Calculated properties

crystal	space group	system	functional	remark	result
perovskite superlattice with BaTiO<sub>3</sub> and CaTiO<sub>3</sub> layered parallel to the (001) plane	-	1 and 1 cation planes in turn, stress-free, space group Aem2, pseudocubic axes a ≤ b	LDA	not checked against measurements	a-axis length 3.854 Å; cell parameter along the b axis 3.967 Å; lattice constant c 3.849 Å; cell volume divided by the number of formula units 58.83 Å^3; average M–X–M angle between connected octahedra 170.2 °
single S atom on a pristine freestanding 1H-WSe<sub>2</sub> monolayer	-	-	RPBE-D3(0) on r2SCAN+rVV10 geometries	r2SCAN+rVV10 missed the one such barrier measured; bonds of the sheet break open; the guest pulls one of the sheet's atoms from its place; a trap on the path costs more to leave; the atom probably desorbs more easily than it passes; partly strain, at r2SCAN+rVV10's lattice constant	energy barrier for passing through the sheet from the landing site 3.87 eV
amorphous In-Zn oxide (In:Zn = 1:2)	-	O atom (bonded to 2 In and 2 Zn at 2.03 to 2.19 Å), defect-free, quenched sample 4	r2SCAN	such values missed their lab check; a learned potential made the glass	¹⁷O NMR quadrupolar coupling parameter C_Q -2.48 MHz; electric field gradient asymmetry parameter 0.45
amorphous In-Ga-Zn-O (In:Ga:Zn = 2:1:3)	-	O atom (of a hydroxyl; neighbours Ga at 1.98 Å (which has 4 O), Zn at 2.25 Å (5 O), In at 2.29 Å (6 O); H at 0.975 Å; 0.97 Å from the defect) at interstitial H (charge +1; as a hydroxyl; nearest metals Ga at 2.4 Å, Zn at 2.6 Å, Zn at 2.7 Å, In at 2.7 Å and Ga at 3.0 Å)	HSE06 ΔSCF on r2SCAN geometries	a learned potential made the glass; without the cell's charged background, about 0.2 eV higher per unit of positive charge	core-electron binding energy shift ΔCEBE of O 1s from the O mean in the defect-free film 1.87 eV
titanium-doped Hf<sub>0.5</sub>Zr<sub>0.5</sub>O<sub>2</sub>, antipolar orthorhombic phase (Pbca), dopant concentration 12.5% of cation sites	-	clamped to the polar phase's (111) plane at 0% biaxial strain, in its own lowest orientation, one quasi-random Hf14Zr14Ti4O64 cell	HSE06 on r2SCAN+rVV10 geometries	not checked against measurements	energy of the highest filled state with respect to the polar Pca2_1 film's, with the anions as the alignment reference -0.09 eV; E<sub>CBM</sub> − E<sub>CBM</sub>(polar Pca21 film), aligned at the anions -0.13 eV
exchange reaction InHF<sub>2</sub>(g) + SiH<sub>4</sub>(g) → InH<sub>2</sub>F(g) + SiH<sub>3</sub>F(g)	-	-	ωB97X-D3(BJ)	-	singlet TS entropy relative to isolated reactants (T = 298 K, p = 1 bar) -136.6 J/(mol K); ZPE contribution to ΔH‡ relative to the separated reactants on the singlet surface 6.3 kJ/mol
low-cristobalite SiO<sub>2</sub> (101) facet terminated by single silanols at 4.9/nm²	-	Co atom (in C8H17CoN2; bonded to 2 N, and to 2 O of the surface) of the adsorbed product of the step O-H* + Co(iPr-amd)2 → O-Co(iPr-amd)* + HiPr-amd (iPr-amd = N,N'-diisopropylacetamidinato), coverage 0.61 per nm²	HSE06 ΔSCF on r2SCAN+rVV10 geometries	its lab check passed, but had no case like this; its calibration, in a metal, may not carry over; the product may have lower forms; less sure, as electrons probably drifted into a level that the hole pulls down; about the mean of a spin-split line; functionals disagree widely; less sure for a transition metal in a compound	binding energy E<sub>b</sub> of the cobalt 2p3/2 level with respect to the vacuum level of the surface without adsorbates (calibrated to one measured line) 786.77 eV
zinc-blende InP	F-43m	Mg on In's site next to N on P's site, charge -1, atom: Mg with 1 N at 2.10 Å and 3 P at 2.57 Å, part of the defect	r2SCAN	-	net Bader charge on Mg in the ground state 1.58 e
h-BN	-	carbon-for-boron substitution paired with the nitrogen vacancy, at the measured lattice, charge +1, spin 1/2, about C2v symmetry, nucleus: C with 2 N at 1.32 Å, part of the defect and with the most spin	PBEsol on HSE06 geometries	-	isotropic ¹³C hyperfine coupling constant 542 MHz; ¹³C anisotropic hyperfine parameter b (A∥ = a + 2b) 48.6 MHz; net spin within the atom's Voronoi cell 0.538 electrons
monoclinic HfO2	P21/c	Sr on Hf's site next to W on Hf's site, charge +1, spin 1/2, about C1 symmetry, nucleus: Hf with 7 O at 2.02 to 2.24 Å, 3.08 Å from the atom with the most spin	DD-PBE0 on HSE06 geometries	this charge is never the stable one; the isotropic part lacks core polarization	Hf-177 isotropic HFCC -7.40 MHz; ¹⁷⁷Hf anisotropic hyperfine parameter b (A∥ = a + 2b) -0.36 MHz
Ga1 N1	-	indium-for-gallium substitution paired with the gallium vacancy, charge -1, spin 1, about Cs symmetry, nucleus: Ga with 4 N at 1.87 to 1.97 Å, 3.86 Å from the atom with the most spin	DD-PBE0 on HSE06 geometries	-	⁶⁹Ga quadrupolar coupling constant C<sub>Q</sub> -26.1 MHz; net spin within the atom's Voronoi cell -0.002 electrons
substitutional carbon (C_O) with additional hydrogen near the a-Al<sub>2</sub>O<sub>3</sub>/a-InGa<sub>3</sub>Zn<sub>2</sub>O<sub>8</sub> heterointerface	-	1.0 Å into the amorphous InGa3Zn2O8 from interface 1	r2SCAN	one site in one model; includes a wider rearrangement of the stack; the passivant doesn't stay bonded at the defect; not checked against measurements	binding energy E<sub>b</sub> referenced to an isolated H atom, positive for a bound state, with the defect charge unchanged at +1 2.85 eV
near-interfacial V_O defect with one H atom added, a-La<sub>2</sub>O<sub>3</sub> on a-SiO<sub>2</sub>	-	6.1 Å into the amorphous La2O3 from interface 1	TASK	one site in one model; a metastable level in HSE06; the passivant doesn't stay bonded at the defect; includes a wider rearrangement of the stack; its depth differs with its charge; the same calculation in HSE06 missed its lab check	(+2/+1) charge transition level above the VBM of amorphous La<sub>2</sub>O<sub>3</sub> 1.34 eV
reaction Ni(iPr-amd)2* → Ni(iPr-amd)* + iPr-amd* on Al/Ni-terminated NiAl(110) precovered with 2.4 CH3 per nm²	-	1.64 nm² cell, iPr-amd: N,N'-diisopropylacetamidinate	r2SCAN+rVV10//rev-vdW-DF2	the same calculation in rev-vdW-DF2 missed its lab check on clean surfaces' barriers; any barrier to entering the layer is left out; only an estimate, as no saddle converged	transition-state energy relative to the gas-phase reactant -2.10 eV
the reaction Al(CH3)2F* → Al(CH3)F* + CH3* on Al-terminated Ni2Al3(10-11)	-	-	harmonic transition-state theory on RPBE//rev-vdW-DF2	-	base-10 logarithm of the forward reaction rate constant in s⁻¹ at 200 °C 8.1; base-10 logarithm of the forward reaction rate constant in s⁻¹ at 300 °C 8.8; base-10 logarithm of the forward reaction rate constant in s⁻¹ at 400 °C 9.3; log10 of the backward rate constant in site⁻¹ s⁻¹ at 300 °C and unit coverages 6.7; log₁₀ of the surface reaction probability per collision from the gas phase at 300 °C 0.0
Al1 N1	P6<sub>3</sub>mc	cleavage along a (10-10) plane doped with Se at N sites, wurtzite structure, 1.62 Se per nm² or 1 per 4 primitive cells of the plane, neutral cell, cut between atomic planes 1.79 Å apart, with Al and N outermost on both sides, with Se on the relaxed surface after cleaving	r2SCAN	may depend on the slab's thickness; may be a surface state	ionization energy from the highest occupied level of the Se-containing surface 4.16 eV
Hf1 O4 Si1	I4<sub>1</sub>/amd	fluorine-for-oxygen substitution paired with a hydrogen interstitial defect, charge -1, spin 1/2, about C1 symmetry, nucleus: F with 1 Si at 1.98 Å, 1 H at 2.03 Å and 2 Hf at 2.25 to 2.26 Å, part of the defect, 2.26 Å from the atom with the most spin	PBEsol on HSE06 geometries	this charge is never the stable one	net spin within the atom's Voronoi cell 0.029 electrons
(2×2)-O_hcp/Ru(0001) at θ_O = 0.25	-	O atom (bonded to C; one of 3 alike) of intact adsorbed Cr(CO)6, coverage 0.99 per nm²	r2SCAN on r2SCAN+rVV10 geometries	at best metastable, as a reacted form is lower	O Bader charge (ground state) -1.11 e; O Bader charge (core-hole state, incl. hole charge) -0.71 e; adsorbate's uptake of Bader electrons in response to core ionisation (overstates the charge transfer) 0.87
splitting of adsorbed MoCl<sub>3</sub> into adsorbed MoCl<sub>2</sub> and one chlorine adatom on Si-terminated Mo<sub>3</sub>Si(110) with silicon predeposited at an areal density of 17.7 atoms/nm²	-	1.35 nm² cell	r2SCAN+rVV10//rev-vdW-DF2	this method puts whole depositions too far uphill; the surface itself rearranges; an adsorbed state may be short-lived; the search may have missed a lower arrangement of the layer	reaction energy relative to isolated adsorbed species, without coadsorbate interactions -0.61 eV
a-ZrO<sub>2</sub>	-	reaction Zr-O + HBr → Zr-Br + H-O of one molecule with one Zr-O bond, at one 2.18 Å bond picked as typical, with the attacked Zr bonded to 7 O, and the leaving O to 3 Zr at angles of 102° and 103° to the bond	r2SCAN+rVV10	this method missed its lab check on reaction energies; a learned potential made the glass; other bonds change too; the search is unsure in glasses with a metal; the attacked bond doesn't fully break	reaction energy relative to the gas-phase molecule and the pristine glass (negative = exothermic) 1.58 eV
alpha-Al<sub>2</sub>O<sub>3</sub>	R-3c	carbon-for-aluminum substitution paired with a silicon-for-aluminum substitution, charge -1, spin 1/2, about C1 symmetry, nucleus: C with 2 O at 1.41 to 1.43 Å and 1 Si at 1.79 Å, part of the defect and with the most spin	r2SCAN on HSE06 geometries	-	net spin within the atom's Voronoi cell 0.708 electrons
the reaction Rh(C2H4)2(acac)* → Rh(C2H4)(acac)* + C2H4* on Rh(111) precovered with 23.5 B per nm²	-	1.57 nm² cell, acac: acetylacetonate	r2SCAN+rVV10//rev-vdW-DF2	the same calculation in rev-vdW-DF2 missed its lab check on clean surfaces' barriers; the layer has a lower arrangement that the search missed; the surface itself rearranges; the search may have missed a lower arrangement of the layer; the slab's lower magnetic state isn't used; it binds differently on the clean surface; the clean surface's value is doubtful	difference in gas-referenced transition-state energy between the covered and clean surfaces (covered − clean) 0.83 eV
antipolar orthorhombic (Pbca) HfO2 with Sc on 6.25% of the cation sites and compensating vacancies on 1.56% of the O sites	-	clamped to the polar phase's (111) plane at 0% biaxial strain, in its own lowest orientation, one quasi-random Hf30Sc2O63 cell	LDA	not checked against measurements	shortest pseudocubic lattice parameter 4.961 Å; middle pseudocubic lattice parameter 5.008 Å; longest cell edge in the pseudocubic setting 5.181 Å
gaseous MoCl6	-	name: molybdenum hexachloride	binary-encounter-Bethe (BEB) theory on G0W0 levels//ωB97X-D3(BJ)	not checked against measurements	maximum total EI cross section 25.7 Å²; E(σ<sub>max</sub>) for electron-impact ionization 68 eV
interstitial Co in amorphous MgAl<sub>2</sub>O<sub>4</sub>	-	charge -1, Fermi level at mid-gap, mean over cells' lowest sites	PBEsol on r2SCAN geometries	not checked against measurements; a learned potential made the glass	solution energy with bulk cobalt as the reference state 4.90 eV; formation energy with μ_Co set to the energy of an isolated Co atom -0.92 eV
a-InZnO (In:Zn = 2:1)	-	O atom (bonded to 1 In and 3 Zn; 3.52 Å from the defect) at an O vacancy with one H 3.7 Å away (charge -1; as H on metal; the missing O was bonded to 1 In and 2 Zn; the metals nearest to the vacant site are Zn at 1.7 Å, In at 1.8 Å, Zn at 1.8 Å, Zn at 3.0 Å and In at 3.4 Å)	HSE06 on r2SCAN geometries	such values missed their lab check; a learned potential made the glass; it may ionize in a larger cell; metals trap two of the electrons, and in HSE06 such forms are almost never as stable as charge +1	¹⁷O NMR quadrupolar coupling parameter C_Q -2.84 MHz
Zn–C<sub>2</sub>H<sub>5</sub> bond cleavage in adsorbed Zn(C<sub>2</sub>H<sub>5</sub>) to give adsorbed fragments on Pt(111)	-	-	harmonic transition-state theory on optB88-vdW//rev-vdW-DF2	the same calculation in rev-vdW-DF2 missed its lab check on barriers; no saddle, as the path falls straight to the products	base-10 logarithm of the forward reaction rate constant in s⁻¹ at 200 °C 9.4; base-10 logarithm of the forward reaction rate constant in s⁻¹ at 300 °C 9.6; base-10 logarithm of the forward reaction rate constant in s⁻¹ at 400 °C 9.8; log10 of the backward rate constant in site⁻¹ s⁻¹ at 300 °C and unit coverages 7.8
an extra Ag atom in fluorosilicate glass (SiOF) with 7% F	-	charge +1, Fermi level at mid-gap, mean over cells' lowest sites	r2SCAN+rVV10 on r2SCAN geometries	not checked against measurements; the glass is a bond-switching model	solution energy with bulk silver as the reference state 1.67 eV; formation energy with μ_Ag set to the energy of an isolated Ag atom -1.50 eV
Si(100)-(2×1), with one OH and one H on each dimer, and every OH on the same side of the row	-	band of the bend of OH bonded to Hf and Si (one mode per cell) at the reacting site before the step O-H* + O-HfCl3* → (O)2HfCl2* + HCl (earlier: HfCl4 binds at O-H and loses Cl as HCl), 1.2 nm² cell	PBEsol	not checked against measurements	out-of-plane IR intensity per cell 230 km/mol
gas-phase protonolysis Al(CH<sub>3</sub>CH(CH<sub>3</sub>)O)(CH<sub>3</sub>)(OH) + H<sub>2</sub>O → Al(CH<sub>3</sub>CH(CH<sub>3</sub>)O)(OH)<sub>2</sub> + CH<sub>4</sub>	-	-	PBE0-D3(BJ)//ωB97X-D3(BJ)	the same calculation in ωB97M-V missed its lab check on activation energies	ΔH‡ (298 K, singlet path, vs. separated reactants) -11.9 kJ/mol
reaction Si2Cl6* → 2 SiCl3* on Ni-terminated δ-Ni2Si(100) (axes b < a < c) precovered with 13.4 Si per nm²	-	1.05 nm² cell	r2SCAN+rVV10//rev-vdW-DF2	the same calculation in rev-vdW-DF2 missed its lab check on clean surfaces' barriers; the surface itself rearranges; a lower path, on which other bonds change too, may exist; only an estimate, as no saddle converged	E<sub>a</sub>,rev (from separately adsorbed products) 3.11 eV
single Cd atom on S-deficient freestanding monolayer GaS, one S atom removed from the top surface	-	-	r2SCAN+rVV10	not checked against measurements	through-layer migration barrier for an atom landing on the upper face, relative to its landing site 2.01 eV; energy barrier for penetration through the sheet from below, measured from the landing site 1.85 eV